crystal  symmetry  theory  remark  formation energy per atom [eV atom⁻¹]  experimental value
CsLiCdO2  C2/m  HSE06  -  -1.30  -
LiHS  Ama2  r2SCAN  -  -0.88  LiHS (phase not stated): formation enthalpy -254.4 kJ/mol
Ta4W  R-3m  HSE06  -  -0.05  -
Mg5HgS2Se2Te2  P1  PBEsol  -  -0.96  -
SrInSiH  P3m1  HSE06  -  -0.34  -
Rb5BrI4  I4/mmm  LDA  doubtful: it includes the strain energy of another functional's geometry  -1.78  -
Mg3CdPd6Si2  R3m  r²SCAN+rVV10  doubtful: it includes the strain energy of another functional's geometry  -0.63  -
Ca2PtH4  I4/mmm  PET-OMAD-S (machine-learned potential)  -  -0.66  -
Ti3In3Al2  P-62m  SevenNet-l3i5 (machine-learned potential)  -  -0.19  -
La2LiCuSi2  P-6m2  MACE-MPA-0 (machine-learned potential)  -  -0.56  -
MoRh  Cmmm  HSE06  -  -0.23  -
Na3AgO2  Ibam  rev-vdW-DF2  doubtful: it includes the strain energy of another functional's geometry  -1.17  -
Sc2NbZn  P4/mmm  r²SCAN+rVV10  -  -0.12  -
Sc2InGaN4  R-3m  PBEsol  -  -1.01  -
Mn2PtNi9  P-3m1  MACE-MPA-0 (machine-learned potential)  -  -0.10  -
Ta3Nb2W  Cmmm  WC  doubtful: it includes the strain energy of another functional's geometry  -0.03  -